Crystal & Functional & Remark & Result \\
\hline
a-Si0.52Al0.24Y0.24O1.76 & r2SCAN with HSE06's shift & a learned potential made the glass & theoretical Tauc-plot optical bandgap 6.49 eV; RI at 633 nm 1.646 \\
a-Si0.5La0.39P0.11O1.86 & r²SCAN & a learned potential made the glass & dielectric constant κ (static) 11.1 \\
a-Ta0.88Ti0.12O2.44 & r²SCAN & a learned potential made the glass & dielectric constant κ (static) 21.1 \\
a-Hf0.9Al0.05Si0.05OxNy (N/(N+O) = 0.5) & r2SCAN+rVV10 & a learned potential made the glass & material density 9.588 g/cm^3; E 166 GPa; average coordination number of the cations 5.76; average bond length 2.110 angstrom; per-atom formation energy -2.63 eV per atom \\
Hf30Ta52W18 metallic glass & r²SCAN & a learned potential made the glass & material density 15.63 g/cm^3; mean coordination number ⟨r⟩ 12.6; average bond length 3.022 angstrom; per-atom formation energy 0.184 eV per atom \\
a-Si0.58B0.3Ba0.12O1.73 & r2SCAN with HSE06's shift & a learned potential made the glass & theoretical Tauc-plot optical bandgap 6.90 eV; RI at 633 nm 1.529 \\
amorphous Si66B34 oxynitride with 43% N & r2SCAN+rVV10 & a learned potential made the glass & material density 2.486 g/cm^3; E 118 GPa; average coordination number of the cations 3.63; average bond length 1.611 angstrom; per-atom formation energy -1.94 eV per atom \\
a-As16Ge32Se52 & r2SCAN with HSE06's shift & a learned potential made the glass; this method failed a lab check: Tauc gap, between like materials & theoretical Tauc-plot optical bandgap 1.20 eV \\
amorphous Ge43Si8Te25Se24 & r2SCAN with HSE06's shift & a learned potential made the glass & RI at 1550 nm 3.863 \\
a-Si0.79B0.21OxNy (N/(N+O) = 0.45) & r²SCAN & a learned potential made the glass & dielectric constant κ (static) 5.58 \\
amorphous Ga30Si30W20Zn20 oxide & r2SCAN+rVV10 & a learned potential made the glass & material density 4.344 g/cm^3; E 54.2 GPa; average coordination number of the cations 4.29; average bond length 1.807 angstrom; per-atom formation energy -2.28 eV per atom \\
a-Si0.5Al0.4B0.1OxNy (N/(N+O) = 0.32) & r2SCAN+rVV10 & a learned potential made the glass & material density 2.772 g/cm^3; E 142 GPa; average coordination number of the cations 4.00; average bond length 1.723 angstrom; per-atom formation energy -2.34 eV per atom \\
amorphous Si37Y36Al27 oxynitride with 20% N & HSE06 & a learned potential made the glass & theoretical bandgap energy with band tails included 4.45 eV \\
amorphous Ti64Bi36 oxide & r2SCAN with HSE06's shift & a learned potential made the glass & theoretical Tauc-plot optical bandgap 3.54 eV; RI at 633 nm 2.434 \\
a-Zn0.5Si0.23W0.2Mg0.07O1.63 & r2SCAN+rVV10 & a learned potential made the glass & material density 5.060 g/cm^3; E 70.7 GPa; average coordination number of the cations 4.45; average bond length 1.881 angstrom; per-atom formation energy -2.23 eV per atom \\
a-Ga12Ge33S40Si15 & a learned potential & - & mass density ρ_m 3.372 g/cm^3; atomic density (N) 41.13 atoms/nm³; average coordination 3.267 \\
a-Si0.83B0.17OxNy (N/(N+O) = 0.3) & r2SCAN+rVV10 & a learned potential made the glass & material density 2.490 g/cm^3; E 108 GPa; average coordination number of the cations 3.82; average bond length 1.632 angstrom; per-atom formation energy -2.24 eV per atom \\
a-S39Sb52Te9 & r2SCAN+rVV10 & a learned potential made the glass & material density 4.870 g/cm^3; E 23.3 GPa; mean coordination number ⟨r⟩ 2.60; average bond length 2.654 angstrom; per-atom formation energy -0.0916 eV per atom \\
amorphous Zn51Si29W20 oxide & r²SCAN & a learned potential made the glass & dielectric constant κ (static) 9.23 \\
a-Hf0.67Si0.28Al0.05OxNy (N/(N+O) = 0.5) & r²SCAN & a learned potential made the glass & dielectric constant κ (static) 17.3 \\
B18Co58Ni24 metallic glass & r²SCAN & a learned potential made the glass & material density 8.433 g/cm^3; mean coordination number ⟨r⟩ 12.1; average bond length 2.403 angstrom; per-atom formation energy 0.0355 eV per atom \\
amorphous Si72Al22Zr6 oxynitride with 69% N & r²SCAN & a learned potential made the glass & dielectric constant κ (static) 9.16 \\
a-Ag14S59Si27 & r2SCAN with HSE06's shift & a learned potential made the glass; this method failed a lab check: Tauc gap, between like materials & theoretical Tauc-plot optical bandgap 2.78 eV \\
a-Ti0.3Nb0.26Ta0.24Hf0.2O2.25 & r2SCAN with HSE06's shift & a learned potential made the glass & theoretical Tauc-plot optical bandgap 4.30 eV; RI at 633 nm 2.200 \\